tetragonal barium indium oxide (Ba₃In₂O₆) (I4/mmm) by r2SCAN meta-GGA => αa (300 K) 10.3 ×10⁻⁶ K⁻¹, linear thermal expansion coefficient αb at room temperature 10.3 ×10⁻⁶ K⁻¹, linear thermal expansion coefficient along the c axis at room temperature 19.3 ×10⁻⁶ K⁻¹